Mg<sub>2</sub>Cd<sub>3</sub>InCu<sub>2</sub> (C222), same cell size and shape as Mg<sub>2</sub>Cd<sub>3</sub>AgCu<sub>2</sub>
functional: AM05
remark: doubtful
average DOS within approximately ±0.2 eV of the Fermi level: 0.374 states/eV per atom

Co2PdSi2 (P3m1)
functional: BEEF-vdW
average DOS within approximately ±0.2 eV of the Fermi level: 0.722 states/eV per atom
spin polarization near E<sub>F</sub>: -40.47 %
maximum local spin moment: 1.831 Bohr magnetons

MoC (molybdenum monocarbide) (P6<sub>3</sub>/mmc)
functional: GGA-PBEsol
average volume per atom: 11.7 Å³ per atom

Cu<sub>4</sub>ScInAl<sub>2</sub>S<sub>4</sub>Se<sub>4</sub> (C2), ε<sub>biax</sub> = +2% in the (100) plane
functional: CHGNet 0.3.0 (machine-learned potential)
E(ε) − E(0): 2.816 meV per atom
average in-plane normal stress (+ tensile, − compressive): 1.070 GPa

GdScSi (I4/mmm), ε<sub>biax</sub> = +1.5% in the (001) plane
functional: GGA-PBEsol
average volume per atom: 22.9 Å³ per atom

NbMoO<sub>5</sub> (P4/nmm)
functional: LDA
average DOS within approximately ±0.4 eV of the Fermi level: 0.311 states/eV per atom

Y6Fe4AgAu (I4/mmm)
functional: HSE
remark: doubtful: it relaxed to a cell whose proportions differ from the given one's by over 8%
net magnetization: 1.05 μB/atom

Fe<sub>2</sub>Au<sub>6</sub>Ni (C2/m)
functional: mBEEF
average DOS within approximately ±0.2 eV of the Fermi level: 0.461 states/eV per atom
spin polarization near E<sub>F</sub>: -39.97 %
maximum local spin moment: 3.335 Bohr magnetons

BaYNaSe<sub>3</sub> (Cmcm)
functional: r²SCAN
harmonic mean of the directional hole effective masses: 0.573 m0

MgIn<sub>2</sub>P<sub>2</sub> (P6<sub>3</sub>/mmc)
functional: GGA-PBEsol
average volume per atom: 22.4 Å³ per atom

Ag<sub>4</sub>SbBi (F-43m)
functional: LDA
computed band gap E<sub>g</sub>: 0.00 eV

LiInPb<sub>2</sub>O<sub>6</sub> (P-31m)
functional: r²SCAN
density: 8.043 g/cc
average distance from each atom to its closest neighbor: 2.112 Å
cell length a: 5.462 Å
unit cell dimension c: 5.052 Å
average of the 6 shortest interatomic distances from the In site: 2.208 Å

CrSn<sub>3</sub> (I4/mmm)
functional: r²SCAN+rVV10
remark: doubtful: it includes the strain energy of another functional's geometry
ΔH<sub>f</sub>: 0.26 eV per atom

A15 V3Pb (Pm-3n)
functional: r²SCAN
lowest Γ-point phonon frequency excluding acoustic modes (imaginary reported as negative): 66.70 1/cm

MgCo<sub>6</sub>GaC<sub>2</sub> (Fm-3m)
functional: r²SCAN
net magnetization: 0.52 μB/atom

MoReSe<sub>4</sub> (P-6m2)
functional: rev-vdW-DF2
average volume per atom: 20.3 Å³ per atom